We ran PET-OMat-S (machine-learned potential) on neutral Rh on the Ta site in TaRu<sub>2</sub>Rh [P4/mmm] (32-site supercell, all Δμ = 0 relative to the elemental phases) and found that its formation enthalpy is 1.92 eV.